First-principles data

formula; case; theory; remark; ¹³C Fermi contact term a [MHz]; b(¹³C) (where A∥ = a + 2b) [MHz]
cubic diamond (carbon); titanium substitutional, charge -1, spin 1/2, about D2d symmetry, nucleus: C with 4 C at 1.49 to 1.56 Å, 2.57 Å from the atom with the most spin, mean of 8 alike; r²SCAN on HSE06 geometries; in a test radical the isotropic part was over 25% off the all-electron value; 44.2; 1.26